Calculated properties

Crystal, Symmetry, Case, Functional, Remark, Substitution energy [eV]
trigonal Al2NP, P3m1, "Hg_Al defect (3-fold site), 1/18 substitution", PET-MAD-S 1.6+D3(BJ) (machine-learned potential), -, 2.43
Sb4S5Se, P1, "Pb substituting for Sb (site 2 of 4), 1 in 12", LDA, doubtful: it includes the strain energy of another functional's geometry, -0.22